1. AgW$_{3}$ (P2/m): revPBE (remark: doubtful: it includes the strain energy of another functional's geometry) formation energy 0.53 eV per atom
2. Pt$_{2}$S$_{3}$Se (P3m1): PET-OMAD-S (machine-learned potential) (remark: doubtful: it includes the strain energy of another functional's geometry) formation energy -0.40 eV per atom